Calculated properties

At the r2SCAN+rVV10 level, a ferroelectric Pca2_1 Hf₀.₅Zr₀.₅O₂(001) film sandwiched between Ti-terminated TiN(111) electrodes under short-circuit conditions (8 cation planes thick, ordered alloy, rock-salt TiN strained to fit the film, abrupt single-domain model, polarization counted from cubic fluorite, polarized from bottom to top, with one added H atom between cation planes 5 and 6 from the bottom, one per 79 Å², neutral cell, planes counted from the interface that the polarization points away from) (remark: not checked against measurements; the film became distorted at an interface) shows an out-of-plane polar cation-anion offset in cation plane 2 of 0.27 Å, an out-of-plane polar cation-anion offset in cation plane 3 of 0.28 Å, an out-of-plane polar cation-anion offset in cation plane 4 of 0.29 Å, an out-of-plane polar cation-anion offset in cation plane 5 of 0.29 Å, an out-of-plane polar cation-anion offset in cation plane 6 of 0.23 Å and an out-of-plane polar cation-anion offset in cation plane 7 of 0.14 Å.
According to r2SCAN+rVV10, a ferroelectric Pca2_1 Hf₀.₅Zr₀.₅O₂(001) film sandwiched between Ta-terminated TaN(111) electrodes under short-circuit conditions (8 cation planes thick, ordered alloy, rock-salt TaN strained to fit the film, abrupt single-domain model, polarization counted from cubic fluorite, with 1/2 O removed and 1/2 F added for each outermost cation at its top interface, polarized away from the top interface, planes counted from the interface that the polarization points away from) (remark: not checked against measurements) has an out-of-plane polar cation-anion offset in cation plane 2 of 0.29 Å, an out-of-plane polar cation-anion offset in cation plane 3 of 0.31 Å, an out-of-plane polar cation-anion offset in cation plane 4 of 0.31 Å, an out-of-plane polar cation-anion offset in cation plane 5 of 0.31 Å, an out-of-plane polar cation-anion offset in cation plane 6 of 0.32 Å and an out-of-plane polar cation-anion offset in cation plane 7 of 0.31 Å.
At the r2SCAN+rVV10 level, an orthorhombic (Pca2_1) HfO₂(001) ferroelectric capacitor with Ru(0001) electrodes at zero bias (8 cation planes thick, hcp Ru strained to fit the film, abrupt single-domain model, polarization counted from cubic fluorite, polarized from bottom to top, with one O moved from the film's outermost layer into the electrode at the top interface, one per 79 Å², neutral cell, planes counted from the interface that the polarization points away from) (remark: not checked against measurements; the electrode is strained by up to 6.4%) shows an out-of-plane polar cation-anion offset in cation plane 2 of 0.28 Å, an out-of-plane polar cation-anion offset in cation plane 3 of 0.29 Å, an out-of-plane polar cation-anion offset in cation plane 4 of 0.29 Å, an out-of-plane polar cation-anion offset in cation plane 5 of 0.30 Å, an out-of-plane polar cation-anion offset in cation plane 6 of 0.30 Å and an out-of-plane polar cation-anion offset in cation plane 7 of 0.32 Å.
According to r2SCAN+rVV10, a shorted capacitor of polar (Pca21) ZrO2 (001) between Mo(110) electrodes (8 cation planes thick, bcc Mo strained to fit the film, abrupt single-domain model, polarization counted from cubic fluorite, with 1/2 O removed and 1/2 N added for each outermost cation at its top interface, polarized away from the top interface, planes counted from the interface that the polarization points away from) (remark: not checked against measurements) has an out-of-plane polar cation-anion offset in cation plane 2 of 0.28 Å, an out-of-plane polar cation-anion offset in cation plane 3 of 0.29 Å, an out-of-plane polar cation-anion offset in cation plane 4 of 0.29 Å, an out-of-plane polar cation-anion offset in cation plane 5 of 0.30 Å, an out-of-plane polar cation-anion offset in cation plane 6 of 0.30 Å and an out-of-plane polar cation-anion offset in cation plane 7 of 0.30 Å.